Task: estimate the r2SCAN, harmonic result for LaPaO₄ (lanthanum protactinium oxide) in I4₁/amd.
Answer: r2SCAN frequency of the lowest optical mode at Γ (negative values denote imaginary frequencies) 74 cm-1, highest Γ-point phonon frequency without LO-TO splitting (r2SCAN) 624 cm-1, lowest phonon frequency at cell-doubling wave vectors from r2SCAN (negative values denote imaginary modes) 61 cm-1, max. imag. phonon freq. (r2SCAN, listed as negative, 0 if none) 0 cm-1, maximum phonon wavenumber at the r2SCAN level 624 cm-1 and average phonon frequency ⟨ω⟩ calculated with r2SCAN 303 cm-1